compound & space group & case & functional & remark & result \\
\hline
InGa2Al5N8 & Pmm2 & - & r2SCAN & - & cell parameter a 2.946 Å; b lattice parameter 8.363 Å; c-axis lattice parameter 5.925 Å \\
Np2Se5 & P42/nmc & (001) surface, 5.2 Å film & PBEsol & - & specific surface energy 0.50 J/m^2 \\
Au5GaSn4 & P1 & - & r2SCAN & - & cell parameter a 5.590 Å; b lattice parameter 6.258 Å; c-axis lattice parameter 7.054 Å \\
TaReSi & P31m & neutral Re-on-Si antisite (6-fold site), 27-atom cell & r2SCAN+SOC & - & D(E) averaged from about 0.4 eV below to about 0.4 eV above E_F 0.511 states/eV per atom \\
BaCo3NiO8 & R-3m & Cu substituting for Ni, 1 in 4 & r2SCAN & doubtful & total magnetic moment per cell 7 Bohr magnetons \\
MnAg3S4(100) surface & I-42m & 8.4-Å-thick slab & r2SCAN & - & magnetization M 0.25 μB per atom \\
TeSe2 & C2 & gallium replacing tellurium, 1/8 substitution & LDA & - & computed widest DOS gap near the Fermi level E_F 0.398 eV; computed energy separation between the highest filled and lowest empty states 0.000 eV \\
HfNbCSn(11-20) surface & P6_3mc & 8.1-Å-thick slab & mBEEF & - & computed E_g 0.00 eV \\
ZrPd7As2 & I4/mmm & tantalum replacing zirconium, 1/5 substitution & r2SCAN & - & cell parameter a 4.049 Å; c-axis lattice parameter 20.06 Å; average bond length at the dopant site (12 nearest neighbors) 2.793 Å; ΔV/V (per-atom volumes) -0.325 % \\
monoclinic LaTaO4 & - & yttrium replacing lanthanum, 12.5% Y doping & r2SCAN & - & computed widest DOS gap near the Fermi level E_F 3.996 eV; computed energy separation between the highest filled and lowest empty states 3.996 eV \\
Nb5Mo4 & P-3m1 & - & PBEsol & - & volume 16.4 Å³ per atom \\
Cd3Zn3Se2Te4 & Pm & chlorine replacing selenium (next to 4 Cd), 1/4 substitution & r2SCAN & - & cell parameter a 7.581 Å; b lattice parameter 4.407 Å; c-axis lattice parameter 10.81 Å; average bond length at the dopant site (4 nearest neighbors) 2.770 Å; ΔV/V (per-atom volumes) 1.397 % \\
Sr4SiGeO8 & Pc & - & PBEsol & doubtful & hole conductivity effective mass (directional harmonic mean) 2.730 m0 \\
PtPd3Te8 & P-3m1 & (10-10) surface, 7.0 Å film & PBEsol & - & D(E) averaged from about 0.2 eV below to about 0.2 eV above E_F 0.223 states/eV per atom \\
KSrBrI2 & Cmcm & sulfur replacing bromine, 25% S doping & TASK & - & total magnetic moment per cell 1 Bohr magnetons; max. atomic spin moment m_s 0.474 Bohr magnetons \\
RuInI6 & C2 & two-dimensional crystal, 1L & rev-vdW-DF2 & - & work function φ 5.72 eV \\
Cd3ZnSe2Te2 & Amm2 & neutral tellurium antisite on the zinc site, periodic cell with 32 atoms & r2SCAN & - & total magnetic moment per cell 2 Bohr magnetons; max. atomic spin moment m_s 0.666 Bohr magnetons \\
ordered In0.75Al0.25Sb & P3m1 & neutral indium antisite on the aluminum site, 32-atom supercell, elemental reference states & MS1 & doubtful: it includes the strain energy of another functional's geometry & formation energy 0.14 eV \\
Ta2WB2 & P4/mbm & - & r2SCAN & - & D(E) averaged from about 0.2 eV below to about 0.2 eV above E_F 0.214 states/eV per atom \\
ZrNbAlC & P-3m1 & Sn substituting for Al, 1 in 8 & rev-vdW-DF2 & - & D(E) averaged from about 0.4 eV below to about 0.4 eV above E_F 0.378 states/eV per atom \\
Cd2Hg2STe3 & Pmm2 & As substituting for Te (site 1 of 3), 1 in 12 & r2SCAN+SOC & doubtful: it includes the strain energy of another functional's geometry & substitution energy E_sub 1.11 eV \\
Hf2TiIrO8 & - & (010) film, about 10 Å thick ({110} on the underlying tetragonal axes) & HSE06 & - & computed E_g 0.00 eV \\
laurionite-type HPbOI(010) surface & - & 4.2-Å-thick slab & vdW-DF-C09 & - & CBM depth below vacuum 2.77 eV \\
Au3Ag4Sn2 & C2/m & neutral gold vacancy (next to 8 Ag and 4 Sn), 36-atom supercell, elemental reference states & HSE06 & doubtful: it includes the strain energy of another functional's geometry & formation energy 0.57 eV \\